Computed values

Calculations on monolayer In2S3 in the α-In2Se3 structure (at -2% biaxial strain, uniform polarization reversal at fixed lattice, starting with the fourfold metal below and sixfold above, s is the path length over all atoms) with r²SCAN+rVV10 (remark: not checked against measurements) yield an electrostatic potential jump across the slab at s = 5.31 Å, top minus bottom vacuum of 1.67 V.